First-principles data

A substitutional arsenic impurity at the sulfur site (As<sub>S</sub>) in P<sub>2</sub>S<sub>6</sub>Zr (No. 84) (site 4j at 0.18 0.84 0) was studied in r²SCAN with HSE06 band edges, where its unpaired electrons (charge +2) equals 1, its unpaired electrons (charge +1) equals 0.00, its unpaired electrons (charge 0) equals 1 and its unpaired electrons (charge -1) equals 0.00.
Within DD-RSH-CAM, a substitutional zirconium impurity at the scandium site (Zr<sub>Sc</sub>) in O<sub>4</sub>Sc<sub>2</sub>Zn (No. 227) (remark: further charges may be stable) is found to have a transition level above valence band (+1/0) of 6.29 eV and a transition level below conduction band (+1/0) of 0.12 eV.